Simulation summary

Within r²SCAN+rVV10, Tl3InSn3S8 [R-3m] is found to have a N_6s(E$_F$) of Tl in states/(eV·Tl atom) of 0.040, a N_6p(E$_F$) of Tl in states/(eV·Tl atom) of 0.50, a N_5s(E$_F$) of In in states/(eV·In atom) of 0.024, a N_5p(E$_F$) of In in states/(eV·In atom) of 0.003, a N_5s(E$_F$) of Sn in states/(eV·Sn atom) of 0.72 and a N_5p(E$_F$) of Sn in states/(eV·Sn atom) of 0.043.

intermetallic CrFeRh$_6$ [#123] was studied in r2SCAN meta-GGA, where its magnetization equals 0.24 T and its spin polarisation at the Fermi level equals -32 %.

the yttrium copper oxide Y$_2$Cu$_2$O$_5$ [#62] was studied in r2SCAN meta-GGA, where its B$_0$ equals 118 GPa.

Within r2SCAN meta-GGA, intermetallic Ag$_5$Au$_2$Ga$_2$ [#12] is found to have a ⟨q$_{Bader}$⟩(Ag) of 0.03 e, a ⟨q$_{Bader}$⟩(Au) of -0.56 e and a ⟨q$_{Bader}$⟩(Ga) of 0.47 e.

Within r²SCAN+rVV10, intermetallic BaMg$_5$Bi$_4$ [#164] is found to have a C11 of 66.0 GPa, a C12 of 32.1 GPa, a C13 of 21.2 GPa, a C33 of 72.8 GPa, a C44 of 17.2 GPa and a C14 of -3.2 GPa.

Within r2SCAN meta-GGA, the lithium thallium lanthanum oxide Li$_2$TlLaO$_4$ [#121] is found to have an occupation n_4f per La atom of 0.2, a La 4f-band center vs. VBM (occupied states) of -1.04 eV, an occupation n_2p per O atom of 5.0 and an O 2p-band center vs. VBM (occupied states) of -1.22 eV.

the strontium protactinium bromide SrPaBr$_6$ [#15] was studied in r²SCAN+rVV10, where its electron effective mass equals 45.00 m₀.

the strontium nickel phosphide SrNi$_6$P$_2$ [#65] was studied in r2SCAN meta-GGA (remark: metallic, and in good metals electrons carry most of the heat), where its Pugh's ratio B/G equals 2.95, its v$_l$ equals 4.63 km s⁻¹, its shear-wave speed c$_s$ equals 2.24 km s⁻¹, its average speed of sound equals 2.52 km s⁻¹, its θ$_D$ equals 311 K and its minimal lattice thermal conductivity (k$_{min}$) equals 0.87 W/mK.

intermetallic Au$_2$Zn$_2$Sn [#127] was studied in r2SCAN meta-GGA, where its perceptual lightness L* equals 92, its CIE a* equals 2, its colour coordinate b* equals 1 and its CIELAB chroma C* equals 2.

Within r2SCAN meta-GGA, intermetallic Fe$_6$RhPd$_5$ [#71] is found to have a magnetization of 1.54 T and a spin polarisation at the Fermi level of -65 %.

TlRa$_2$Cu$_2$CmO$_7$ [#25] was studied in r²SCAN+U, where its magnitude of the Cu quadrupole coupling constant equals 36.2 MHz and its position of the highest-frequency peak in the copper NQR spectrum equals 18.1 MHz.

Experimentally, Cs(H2SeO3)(HSeO3) (P-1) has an optical gap of 4.77 eV (single crystal, 293 K, optical absorption edge). Within HSE06 hybrid DFT, Cs(H$_2$SeO$_3$)(HSeO$_3$) [#1] is found to have a calculated smallest valence-to-conduction band separation at the same k-point of 5.72 eV and a calculated band gap in the presence of spin-orbit coupling of 5.71 eV.

Within r2SCAN meta-GGA, the calcium titanium arsenide CaTiAs [#129] is found to have a B$_0$ of 68 GPa.

Within r2SCAN meta-GGA, intermetallic HfPdAg [#129] is found to have a ΔH$_f$ of -0.49 eV per atom.

Within r2SCAN meta-GGA, intermetallic Ta$_2$CrFe [#123] is found to have a bulk modulus of elasticity of 215 GPa.

the cesium osmium fluoride Cs$_2$OsF$_6$ [#139] was studied in r2SCAN meta-GGA, where its m*$_{DOS}$ (electrons) equals 42 m₀, its effective conduction band density of states (300 K) equals 6.7e+21 per cm³, its energy offset of the next same-spin conduction band equals 0.00 eV, its effective hole mass equals 46 m₀, its hole density-of-states effective mass equals 17 m₀ and its effective valence band density of states (300 K) equals 1.7e+21 per cm³.

Within HSE06 hybrid DFT, the cobalt iron fluoride Co$_2$FeF$_6$ [#136] is found to have a magnitude of the largest Fe magnetic moment within atomic spheres of 3.47 μ_B and a magnitude of the largest Co magnetic moment within atomic spheres of 2.64 μ_B.

C8H7BrO2Ru [P-1] was studied in r²SCAN+rVV10, where its magnitude of the Br quadrupole coupling constant equals 327 MHz and its position of the highest-frequency peak in the bromine NQR spectrum equals 163 MHz.

Within r²SCAN+rVV10, the barium strontium zinc selenide BaSrZnSe$_3$ [#62] is found to have an electron effective mass of 0.47 m₀.

Within r2SCAN meta-GGA, HfTaCN [R3m] is found to have a 400–700 nm absorption cross section per volume of a sphere in water in the small-particle limit of 38 μm²/μm³ and a 700–1350 nm absorption cross section per volume of a sphere in water in the small-particle limit of 3.1 μm²/μm³.

the yttrium cobalt antimonide Y$_6$CoSb$_2$ [#189] was studied in r²SCAN+rVV10, where its size of the spin moment per cobalt atom with spin-orbit interaction included equals 1.26 μ_B and its total spin moment M$_{spin}$ with spin–orbit coupling (SOC) equals 3.45 μB per formula unit.

Within r²SCAN+U, K4Mg3MnF12 [Im-3m] is found to have a linear pressure coefficient of E$_g$ of 6.5 meV/GPa, a calculated V(dE_g/dV) of -0.49 eV, a slope of ln(magnetic moment) vs. ln(volume) of 0.00 and a bulk modulus of elasticity of 76.1 GPa.

Within r2SCAN meta-GGA, Sr2PtSi3 [Fmmm] is found to have an ε′(633 nm) of 3.2 and an absorptive part ε$_2$ of the complex permittivity for 633 nm light of 9.8.

Within r2SCAN meta-GGA, NdAsS [#62] is found to have a reflectance at 450 nm of 37 %, a reflectance at 550 nm of 43 %, a reflectance at 633 nm of 41 % and a reflectance at 650 nm of 40 %.

Within r²SCAN+rVV10, the barium ruthenium germanide BaRuGe [#129] is found to have a reflectance at 450 nm of 37 %, a reflectance at 550 nm of 41 %, a reflectance at 633 nm of 41 % and a reflectance at 650 nm of 42 %.

αII-VO(PO$_4$) was studied in r²SCAN+rVV10, where its V$_{zz}$ at the V nucleus equals 2.63 ×10²¹ V/m², its asymmetry parameter of the electric field gradient at V equals 0.00, its magnitude of the V quadrupole coupling constant equals 3.31 MHz, its position of the highest-frequency peak in the vanadium NQR spectrum equals 0.710 MHz, its V$_{zz}$ at the P nucleus equals 1.74 ×10²¹ V/m² and its asymmetry parameter of the electric field gradient at P equals 0.00.

the chromium rhodium arsenide Cr$_5$Rh$_6$As [#71] was studied in r2SCAN meta-GGA, where its g(E$_F$) equals 0.61 per eV per atom.

Within r2SCAN meta-GGA, the vanadium manganese phosphide VMnP [#189] is found to have a B$_0$ of 162 GPa.

intermetallic Y$_2$AgIn [#123] was studied in r2SCAN meta-GGA (remark: metallic, and in good metals electrons carry most of the heat), where its Pugh's ratio B/G equals 2.16, its v$_l$ equals 4.08 km s⁻¹, its shear-wave speed c$_s$ equals 2.18 km s⁻¹, its average speed of sound equals 2.43 km s⁻¹, its θ$_D$ equals 246 K and its minimal lattice thermal conductivity (k$_{min}$) equals 0.54 W/mK.

the magnesium rhodium silicide Mg$_3$Rh$_5$Si$_6$ [#59] was studied in r2SCAN meta-GGA, where its Im ε$_{inter}$ at ħω = 3 eV equals 13 and its Im ε$_{inter}$ at ħω = 5 eV equals 6.9.

Within r2SCAN meta-GGA, Zr4GaSb [P4/mcc] is found to have an Im ε$_{inter}$ at ħω = 0.5 eV of 43, an Im ε$_{inter}$ at ħω = 0.75 eV of 45, an Im ε$_{inter}$ at ħω = 1 eV of 33, an Im ε$_{inter}$ at ħω = 1.25 eV of 24, an Im ε$_{inter}$ at ħω = 1.5 eV of 22 and an Im ε$_{inter}$ at ħω = 2 eV of 20.

intermetallic ZrTiPd [#107] was studied in r2SCAN meta-GGA, where its perceptual lightness L* equals 84, its CIE a* equals -1, its colour coordinate b* equals 2 and its CIELAB chroma C* equals 2.